Computed values

## tetragonal VMoC2 (P4/mmm)
PBEsol results
energy of formation: -0.26 eV per atom

## trigonal HfW2CN2 (P3m1)
LDA results
remark: doubtful: it includes the strain energy of another functional's geometry
energy of formation: -0.65 eV per atom

## monoclinic MgCd2HgS4 (Cm)
PBEsol results
energy of formation: -0.73 eV per atom

## schafarzikite-type MnSb2O4
PBE+U results
energy of formation: -1.85 eV per atom

## hexagonal rhenium diboride
PBEsol results
remark: doubtful: it includes the strain energy of another functional's geometry
energy of formation: -0.46 eV per atom

## trigonal NbW2Mo3C6 (P3m1)
revTPSS results
remark: doubtful: it includes the strain energy of another functional's geometry
energy of formation: -0.26 eV per atom

## cubic ordered Si0.5Sn0.5 (Fm-3m)
WC results
energy of formation: 0.27 eV per atom

## hexagonal CuMg4As3 (P-6m2)
PET-OMAD-S (machine-learned potential) results
energy of formation: -0.23 eV per atom

## rhombohedral Mg2Pt3Zn (R-3m)
LDA results
remark: doubtful: it includes the strain energy of another functional's geometry
energy of formation: -0.63 eV per atom

## trigonal Cr3RuCN3 (P3m1)
PBEsol results
energy of formation: -0.31 eV per atom

## monoclinic ordered Zr0.25Hf0.75O2 (P2/m)
PBE results
energy of formation: -3.42 eV per atom

## trigonal HfTaMoC3 (P-3m1), P-3m1 configuration, 33% heteroatomic pairs
PBEsol results
energy of formation: -0.57 eV per atom